DFT results

HISS run on Ca2Ag2Al in Immm finished: calculated Eg = 0.00 eV
HSE06 hybrid DFT run on HfGaAs in P4/nmm finished: calculated Eg = 0.00 eV
LAK run on TaMo8 in I4/mmm finished: calculated Eg = 0.00 eV
HSE06 hybrid DFT run on ZnRuAs in P-62m finished: calculated Eg = 0.00 eV